Computed values

a (110)-oriented VGaO3 surface (Cmcm, No. 63) (slab thickness = 9.0 Å) was studied in HSE06 (remark: not the ground state; doubtful: the cell's symmetry or starting geometry may have kept it from a lower structure), where its ionization energy equals 6.2 eV.